amorphous HfO2 with 6.7 OH per nm², dimethylbis(methylcyclopentadienyl)hafnium adsorbed on a full inhibitor layer of acetylacetone (enol) (bound by Hacac + OH* → C5H7O2* + H2O; 3.3 per nm²), 1.19 nm² cell by ωB97M-V//r2SCAN+rVV10 (remark: not checked against measurements; one patch of a glass that a learned potential made) -> E_ads of the molecule (negative = bound) -0.83 eV
bare Cu(111) surface, reaction [C5H4N]* + Ru(PhEt)(Et-chd) → [C5H4N]Ru(PhEt)* + Et-chd (Ru(PhEt)(Et-chd) = (1-ethyl-1,4-cyclohexadiene)(ethylbenzene)ruthenium) at a full inhibitor layer of pyridine (bound by pyridine → C5H4N* + ½ H2; 4.7 per nm²), less one molecule per cell,, 1.48 nm² cell by rev-vdW-DF2//r2SCAN+rVV10 (remark: not checked against measurements; from a constrained structure, not a true saddle) -> E_TS relative to the separated reactants 2.10 eV, ΔE‡ (from the adsorbed state) 2.90 eV